| compound | symmetry | case | method | remark | result |
|---|---|---|---|---|---|
| Ge₄HfTa₆Zr | Amm2, orthorhombic | - | PET-OMat-S (machine-learned potential) | without LO-TO splitting | top optical phonon 269 cm-1 |
| BiIn | P6̄m2, hexagonal | [0001] axis strained uniaxially by +2% | r2SCAN | doubtful | longest distance from In to its first shell of neighbours 3.607 Å |
| Ni5In2 | Cccm | +1.5% biaxial strain in the (001) plane | r2SCAN | - | longest distance from In to its first shell of neighbours 2.768 Å; strain normal to the (001) plane -1.359 % |
| Al₆Cu₃Pt | P3m1, trigonal | (0001) biaxial strain, ε = +2.4% | AM05 | - | calculated band gap 0.00 eV |
| Gd2S2Te | P-3m1 | - | PET-OMat-S (machine-learned potential) | - | energy of formation -1.89 eV/atom |
| AsGa₅P₂Sb₂ | R3m, rhombohedral | - | PET-MAD-S 1.6 (machine-learned potential) | - | elastic constant C44 34.03 GPa; Poisson's ratio (Hill average) 0.244; Vickers hardness (empirical estimate) 5.717 GPa; longitudinal speed of sound in a polycrystal 4.718 km/s; transverse speed of sound in a polycrystal 2.745 km/s; elastic Debye temperature 313.9 K |
| Hf5Ni3 | P4/mmm | - | PET-OMat-S (machine-learned potential) | - | bulk modulus 130 GPa |
| As₂Cu₂SSe | Pc, monoclinic | - | PBEsol+DMFT | - | largest lasting moment of a d shell in the paramagnet 0.006 μB; largest instantaneous moment of a d shell 0.485 μB; mass enhancement of the quasiparticles 1.006 |
| Br₂Cl₂CuInTl | Cmmm, orthorhombic | - | WC | - | energy relative to the Cmcm order 0.843 meV/atom |
| CrB-type YSi | Cmcm | - | PBEsol | - | density of states within about 0.2 eV of the Fermi level 0.536 states/eV per atom; mean Fermi velocity 4.372 10⁵ m/s; shear modulus (Hill average) 68.30 GPa; Young's modulus (Hill average) 165.6 GPa; Poisson's ratio (Hill average) 0.212; longitudinal speed of sound in a polycrystal 6.367 km/s |
| Be₂Cd₃STe₄ | Cm, monoclinic | sheared by +4.5% between the [010] and [100] axes | r2SCAN | - | calculated band gap 1.59 eV |
| Cd₄Se₇TeZn₄ | P3m1, trigonal | - | HSE06 | - | lattice constant a 4.208 Å; lattice constant c 27.88 Å; density 5.405 g/cm³; mean distance to the nearest neighbour 2.546 Å; shortest distance from Zn to its first shell of neighbours 2.466 Å; longest distance from Zn to its first shell of neighbours 2.541 Å |
| FOP | P2₁, monoclinic | - | HSE06+D3 | - | calculated band gap 5.34 eV |
| CoCu₄Hf | F4̄3m, cubic | - | MS1 | - | calculated band gap 0.00 eV |
| In₂Se₄SnZn | I4̄2m, tetragonal | - | SevenNet-0 (machine-learned potential) | without LO-TO splitting | top optical phonon 220 cm-1 |
| AsSb₂Te | C2/m, monoclinic | sheared by +4.5% between the [010] and [100] axes | r2SCAN | - | mean distance to the nearest neighbour 2.953 Å; shortest distance from As to its first shell of neighbours 2.886 Å; longest distance from As to its first shell of neighbours 3.074 Å |
| CrCu₂NZn | P4/mmm, tetragonal | - | PBEsol | - | density of states within about 0.2 eV of the Fermi level 0.508 states/eV per atom; spin polarisation near the Fermi level 25.86 %; shear modulus (Hill average) 73.66 GPa; Young's modulus (Hill average) 191.9 GPa; elastic constant C11 256.7 GPa; elastic constant C12 87.61 GPa |
| CdKLiO₂ | C2/m, monoclinic | - | r2SCAN+rVV10 | - | volume 15.1 Å³/atom |
| GeMnZr | P6̄2m, hexagonal | two-up, one-down spin sequence | LDA | doubtful: it relaxed to a cell whose proportions differ from the given one's by over 8% | net moment 0.00 μB/atom |
| CGe₃Si₃Zr | P3m1, trigonal | - | GFN1-xTB (tight binding) | - | elastic constant C33 172.0 GPa; elastic constant C44 15.24 GPa; Poisson's ratio (Hill average) 0.351; longitudinal speed of sound in a polycrystal 5.601 km/s; transverse speed of sound in a polycrystal 2.680 km/s; elastic Debye temperature 325.8 K |
| Ag₃KO₆Rb₂ | P2/m, monoclinic | - | HSE06 | - | volume 17.2 Å³/atom |
| C16H4Cl4N4 | P-1 | +1% biaxial strain in the (010) plane, other dimensions held | r2SCAN+D3(BJ)-ATM | doubtful | mean electron mass 5.66 m_e |
| Hg2MgZn3S6 | Pm | - | PET-OMat-S (machine-learned potential) | - | lowest optical phonon at the zone centre (negative if imaginary) 23.95 cm⁻¹ |
| As₂BiV | R3m, rhombohedral | - | HSE06 | - | calculated band gap 0.00 eV |